Computed values

Calculations on MoHfN2 in No. 164 with r2SCAN yield a crystallographic density Dx of 11.68 g/cm3, a mean distance to the closest neighbouring atom of 2.177 Å, a lattice constant a of 3.001 Å, a c of 11.03 Å and a mean distance between the molybdenum site and the 6 closest atoms of 2.179 Å.

With rSCAN, we obtain for melilite-type MgSr2Ge2O7 a calculated electronic band gap of 4.3 eV.

Calculations on Pt6TeSe5 in No. 155 with MACE-MPA-0 (machine-learned potential) yield an elastic stiffness coefficient c11 of 142.7 GPa, an elastic stiffness coefficient c12 of 118.8 GPa, an elastic stiffness coefficient c13 of 89.14 GPa, an elastic stiffness coefficient c33 of 221.8 GPa and an elastic stiffness coefficient c44 of -3.18 GPa.

Calculations on PtHfS4 in No. 115 with RPBE yield a DOS within ~0.2 eV of EF of 0.506 states/eV per atom.

With PBEsol, we obtain for B3P2As in No. 119 (-1% strain applied along the [100] axis) a min. optical phonon freq. at Γ (imag. as negative) of 208.4 1/cm.

With PBE, we obtain for Ta2Mo2CN3 in No. 156 a mean atomic volume of 11 Å3/atom.

With PBEsol, we obtain for Cr3Mo3Si2 in No. 155 (-3% strain applied along the [0001] axis) a mean lateral strain ε_lat of 0.893 %.

Calculations on SnSi2Ge3 in No. 8 (Imm2 configuration) with GFN1-xTB (tight binding) yield a mean atomic volume of 24 Å3/atom.

With HSE06, we obtain for a two-dimensional structure of Sb2Se2Te (biaxial in-plane strain ε = -1.5%) (remark: doubtful) an IP of 5.6 eV.

Calculations on a two-dimensional structure of Zr3Se4Te2 (lattice parameters set to Pt3Se4Te2 values) with rev-vdW-DF2 yield a DOS within ~0.2 eV of EF of 0.169 states/eV per atom.

With PBE, we obtain for ZrSiO4 in No. 65 (pressure: 6 GPa) a mh* (harmonic average over directions) of 1.714 m0.

In the lab, ZnS0.5Te0.5 (alloy) shows a band gap of 2.36 eV. With PBEsol, we obtain for ordered ZnS0.5Te0.5 in No. 160 a calculated electronic band gap of 0.3 eV.

With PBE+U, we obtain for MnCoKO4 in No. 59 a lattice constant a of 5.779 Å, a lattice parameter b of 12.70 Å and a c of 4.956 Å.

Calculations on ordered Hf0.5Zr0.5GeO4 in No. 89 (+2.4% (001) biaxial strain) with r2SCAN yield a calculated electronic band gap of 3.8 eV.

With PBEsol, we obtain for orthorhombic tridymite (SiO2) in C2221 (-2% biaxial strain in the (001) plane) an E(ε) − E(0) of 2.958 meV atom⁻¹ and an average in-plane normal stress (+ tensile, − compressive) of -1.192 GPa.

Calculations on a two-dimensional structure of PTeSbSe2 with rev-vdW-DF2 (remark: doubtful) yield an E_vac − E_CBM of 4.8 eV.

With r2SCAN+D3(BJ), we obtain for InGa7Se8 in P3m1 (+1.2% shear strain between [1-100] and [0001]) an electron effective mass of 0.14 m0.

Calculations on GaS in R-3m with PBE+D3(BJ) yield a Voigt–Reuss–Hill shear modulus of 21.45 GPa, a Young's modulus (Voigt–Reuss–Hill average) of 53.26 GPa, an elastic stiffness coefficient c11 of 107.0 GPa, an elastic stiffness coefficient c12 of 29.11 GPa and an elastic stiffness coefficient c13 of 10.30 GPa.

With HSE06@PBE, we obtain for Mg2CdHgTe4 in Cm (-0.75% biaxial strain in the (001) plane) a calculated smallest direct gap of 1.788 eV.

With PBE+D3(BJ), we obtain for γ-GaSe in R3m a min. optical phonon freq. at Γ (imag. as negative) of 53.59 1/cm.

Calculations on HgCs2O2 in No. 139 (+2% (001) biaxial strain, out-of-plane dimension fixed) with PET-MAD-S 1.6 (machine-learned potential) yield an E(ε) − E(0) of 3.022 meV atom⁻¹ and an average in-plane normal stress (+ tensile, − compressive) of 0.803 GPa.

With optB88-vdW, we obtain for ordered Ba2NCl0.2Br0.8 in No. 166 (+2.25% [11-20] uniaxial strain, lateral dimensions fixed) a calculated smallest direct gap of 1.155 eV.

With r2SCAN+D3(BJ), we obtain for PtSeTe in No. 156 (P3m1 configuration, 75% heteroatomic pairs) an E_form of -0.4 eV atom⁻¹.

With SevenNet-0 (machine-learned potential), we obtain for TiNbHf2O8 in No. 111 (+1.5% (001) biaxial strain) an E(ε) − E(0) of 5.631 meV atom⁻¹ and an average in-plane normal stress (+ tensile, − compressive) of 5.470 GPa.